DFT results

1. SbAlSe2Te in R3m, No. 160: LDA (VWN) calculated band gap 0.25 eV
2. ZnTiCO in R3m, No. 160, +1% equibiaxial strain in (10-10): GGA-PBE energy relative to the unstrained cell 0.807 meV/atom, mean in-plane stress, positive in tension 1.061 GPa
3. MgZnSe2 in R-3m, No. 166, +2% axial strain in the [0001] direction: r²SCAN hole mass (harmonic mean over directions) 0.593 m_e, energy relative to the unstrained cell 2.815 meV/atom, uniaxial stress, positive in tension 2.426 GPa
4. SiC in R-3m: PET-MAD-S 1.6 (machine-learned potential) elastic constant C44 97.69 GPa
5. Ti2NbN3 in Immm, -2% biaxial strain in the (100) plane: GGA-PBE lattice constant a 3.085 Å, lattice constant b 4.226 Å, lattice constant c 8.986 Å, density 6.538 g/cm³, strain normal to the (100) plane 1.579 %
6. Pb2ZrTiO6 (PZT 50/50) in Fm-3m, No. 225: vdW-DF volume 14.0 Å³ per atom
7. Sr2HfTiO6 in P4/m, -1.5% uniaxial strain along [001]: GGA-PBEsol lattice constant a 5.620 Å, lattice constant c 3.993 Å, density 6.552 g/cm³, mean distance to the nearest neighbour 2.098 Å, shortest distance from Sr to its first shell of neighbours 2.612 Å, longest distance from Sr to its first shell of neighbours 3.039 Å
8. RhCo2 in P-3m1, No. 164: GGA-PBE density of states within about 0.2 eV of the Fermi level 1.253 states/eV per atom, mean Fermi velocity 3.158 10⁵ m/s, spin polarisation near the Fermi level -46.04 %, largest spin moment on one atom 1.810 μB
9. α-gallium nitride: PBE+D3(BJ)-ATM calculated smallest direct gap 1.829 eV [experiment: band gap = 3.3 eV (wurtzite)]
10. Ge4STe3 in Pm: SevenNet-l3i5 (machine-learned potential) energy of formation -0.11 eV per atom
11. InGaSnO5 in P2/m, No. 10: GGA-PBE mean electron mass 0.21 electron masses
12. GeCSe4 in C2/m, No. 12: r²SCAN calculated smallest direct gap 0.770 eV